Calculated properties

RPA on RPBE's orbitals, for r2SCAN+rVV10's lowest face predicts that In$_2$Ni$_2$La in C2/m has a γ$_{RPA}$ of 1.10 J m⁻².
revTPSS gives Zr$_6$ZnN$_4$ in Cmcm a V/N of 14.2 Å3/atom.
DFT-PBEsol predicts that Ta$_2$AlO$_6$ in P4$_2$/mnm has a V/N of 10.7 Å3/atom.
r2SCAN+U gives Mn$_{23}$SrF$_{48}$ in P1 a total magnetic moment per atom of 0.07 μB per atom.
r2SCAN+rVV10 predicts that Zr$_2$GeTe in R3m has a ρ$_{calc}$ of 7.08 g cm⁻³, a formation energy with respect to competing phases of 19 meV/atom, an E$_{coh}$ per atom of 5.62 eV atom⁻¹ and a DOS at E$_F$ of 0.10 per eV per atom.
DFT-r2SCAN gives Zr$_4$LiSe$_8$ in R$\bar{3}$m a V/N of 25.1 Å3/atom.
DFT-HSE06 predicts that Ba$_2$Sb$_2$S$_5$ in Pca2$_1$ has a calculated bandgap of 1.79 eV.
DFT-r2SCAN gives a (0 1 0) slab of TaZr$_2$C$_2$ in C2/c a work function φ of 2.64 eV.